{"compound": "CaLa4Cu6S10", "space_group": "P-1", "method": "r²SCAN", "elastic stiffness C24 [GPa]": -3.3, "elastic stiffness C25 [GPa]": 6.3, "elastic stiffness C26 [GPa]": 0.5, "elastic stiffness C34 [GPa]": -2.4, "elastic stiffness C35 [GPa]": -4.0, "elastic stiffness C36 [GPa]": -6.4}
{"compound": "CuHfInTe3", "space_group": "P2_1/m", "method": "HSE06", "calculated minimum vertical gap between the valence and conduction bands [eV]": 0.64, "calculated electronic band gap Eg with SOC included [eV]": 0.32, "calculated spin-orbit-corrected direct band-gap energy [eV]": 0.55}